## amorphous-phase InGaZnO4, O atom (bonded to 1 In, 1 Ga and 1 Zn; 1.62 Å from the defect) at interstitial H (charge -1; as a hydroxyl; nearest metals In at 2.6 Å, Zn at 2.6 Å, Ga at 2.7 Å, In at 2.7 Å and In at 2.7 Å)
LAK on r2SCAN geometries results
remark: such values missed their lab check; a learned potential made the glass; metals trap two of the electrons, and in HSE06 such forms are almost never as stable as charge +1
electric quadrupole coupling constant C_Q of the O-17 nucleus: 4.03 MHz

## amorphous In-Ga-Zn oxide (In:Ga:Zn = 1:3:2), In atom (with a share of the trapped electrons; neighbours O at 2.09, 2.17, 2.25 and 2.40 Å; nearest metal Zn at 2.67 Å; 3.27 Å from the defect) at interstitial H (charge -1; as a hydroxyl; nearest metals Ga at 2.4 Å, Zn at 2.6 Å, In at 2.9 Å, Zn at 3.0 Å and Zn at 3.0 Å)
DFT-r2SCAN results
remark: not checked against measurements; a learned potential made the glass; metals trap two of the electrons, and in HSE06 such forms are almost never as stable as charge +1; includes a lasting rearrangement of the glass; without the cell's charged background, about 0.2 eV higher per unit of positive charge; with the core hole its sign may differ
In 1s XPS binding energy shift (initial-state approximation) referenced to the mean of all In sites in the defect-free film: -0.07 eV
initial-state In 1s core-level shift (CLS) from the same atom's binding energy in the pristine structure: 0.06 eV

## amorphous In-Ga-Zn oxide (In:Ga:Zn = 1:1:4), In atom (bonded to 5 O; 3.40 Å from the defect) at interstitial H (charge -1; as H on metal; nearest metals Ga at 1.6 Å, In at 2.2 Å, Zn at 2.5 Å, In at 3.4 Å and Ga at 3.5 Å)
DFT-r2SCAN results
remark: such values missed their lab check, which had only other elements; a learned potential made the glass; usually not the lowest form at this charge; includes a lasting rearrangement of the glass
C_Q (e²qQ/h) of ¹¹⁵In: 227 MHz
electric-field-gradient (EFG) asymmetry η: 0.20

## *CHOH → *HCO + *H over Ru(10-15)
harmonic transition-state theory on RPBE//rev-vdW-DF2 results
log10 k_fwd (s⁻¹) at 200 °C: 6.2
log10 k_fwd (s⁻¹) at 300 °C: 7.4
log10 k_fwd (s⁻¹) at 400 °C: 8.2
log10(k_rev/s⁻¹) at 300 °C, per site at unit coverages: 2.1

## 5-layer stack of BN in Ab Bc Ab Ba Ac stacking, sites lettered from the bottom, anions in capitals
r2SCAN+rVV10 results
remark: not checked against measurements
per-interface interlayer cohesive energy: 21.50 meV Å⁻²
Δφ (electrostatic potential in vacuum, above minus below): 115.5 mV
2D sheet polarization normal to the plane (positive toward the top): 1.023 pC/m

## clean Cu(111) surface, reaction HCOOH → O2CH* + H* (by O-H scission), 0.88 nm² cell
RPBE//r2SCAN+rVV10 results
remark: r2SCAN+rVV10 missed its lab check on barriers
barrier height measured from the adsorbed state: 0.75 eV
transition-state energy referenced to the reactants at infinite separation: 0.90 eV

## low-quartz SiO2 (0001) surface covered with geminal silanols at 9.7 OH groups per nm², etch step (*O)SiF3 + MeOH(g) → *OH + SiF3(OCH3)(g) (MeOH breaking the last Si-O back bond; once the site has reacted with 1 HF), 1.44 nm² cell
HSE06-D3(BJ)//r2SCAN+rVV10 results
remark: r2SCAN+rVV10 missed its lab check on barriers
barrier height ΔE‡ above the adsorbed pre-reaction complex: 1.24 eV
ΔE‡ measured from the separated reactants: 0.68 eV
E(TS) − E(adsorbed products): 0.70 eV
ΔE_overall (maximum of later-state minus earlier-state energy, incl. desorption): 1.24 eV

## HfZrO4 (space group Pc), N on O's site next to Ta on Hf's site, polar orthorhombic phase, Hf and Zr in alternate (001) planes, charge 0, at a 4-fold site of O, C1 symmetry, local vibrational mode: the only one
DFT-r2SCAN results
remark: its lab check passed, but had no case like this; may lie within the host's longitudinal optical band
harm. freq.: 798 cm-1

## monoclinic zirconium dioxide (space group P21/c), As at the Zr position (AsZr), charge -2, spin 1/2, about C1 symmetry, nucleus: As with 2 O at 1.84 to 1.85 Å, part of the defect and with the most spin
r2SCAN on HSE06 geometries results
remark: this charge is never the stable one
quadrupole coupling constant e²qQ/h of ⁷⁵As: -239 MHz
integrated spin magnetization in the atom's Voronoi volume: 0.579 electrons

## 5-layer stack of MoS2 in AbA BcB CbC BcB CbC stacking, sites lettered from the bottom, anions in capitals
DFT (LDA) results
remark: not checked against measurements
valence band maximum with respect to the top-surface vacuum level: -5.451 eV
vacuum-aligned CBM (top-side vacuum reference): -4.640 eV

## ZB gallium arsenide, vacancy–B defect pair (VAs–BGa), in its lowest form at each charge
DFT-HSE06 results
remark: a charge isn't stable at this strain
change in defect formation energy at -2% biaxial strain in the (001) plane, most favorable orientation, charge state +3, Fermi level at the VBM: 275 meV

## free pair of neutral indium and cesium atoms, lowest electronic state found
scalar-relativistic r2SCAN results
energy of the second-lowest electron configuration found relative to the lowest at r = 1 Å: 0.95 eV
energy of the second-lowest electron configuration found relative to the lowest at r = 1.1 Å: 1 eV
energy of the second-lowest electron configuration found relative to the lowest at r = 1.8 Å: 0.97 eV
energy of the second-lowest electron configuration found relative to the lowest at r = 2 Å: 0.94 eV
energy of the second-lowest electron configuration found relative to the lowest at r = 2.2 Å: 0.92 eV
energy of the second-lowest electron configuration found relative to the lowest at r = 2.4 Å: 0.90 eV

## Ge(111), with one Cl on each top Ge atom, etch step (*Ge)3GeCl + H2O(g) → (*Ge)3Ge(OH) + HCl(g) (H2O replacing Cl), 1.25 nm² cell
HSE06-D3(BJ)//r2SCAN+rVV10 results
remark: not checked against measurements
pre-reaction adsorption energy (negative = favorable): -0.12 eV
reaction energy ΔEr (free reactants → free products): 0.62 eV
reaction energy from separated reactants to adsorbed products: 0.34 eV
E_des of the gaseous product: 0.28 eV

## amorphous InGaZnO with metal composition In:Ga:Zn = 1:3:6 in atomic ratio
DFT-r2SCAN results
remark: a learned potential made the glass
share of O atoms that are 2-coordinate: 0 %
share of O atoms that are 3-coordinate: 45 %
share of O atoms that are 4-coordinate: 54 %
share of O atoms that are 5-coordinate: 0 %

## gas-phase dissociative electron attachment e⁻ + RuCpMe(CO)2 → RuCp(CO)2⁻ + CH3
ωB97M-V//ωB97X-D3(BJ) results
remark: not checked against measurements
thermodynamic threshold (T = 0 K): 0.61 eV

## surface reaction SiCl2CH3_ads → CH3_ads + SiCl2_ads on tetragonal MoSi2(112), Si termination
harmonic transition-state theory on rev-vdW-DF2 results
remark: this method missed its lab check on barriers; only an estimate, as no saddle converged
log10 k_fwd (s⁻¹) at 200 °C: 2.0
log10 k_fwd (s⁻¹) at 300 °C: 3.8
log10 k_fwd (s⁻¹) at 400 °C: 5.0
log10(k_rev/s⁻¹) at 300 °C, per site at unit coverages: 2.6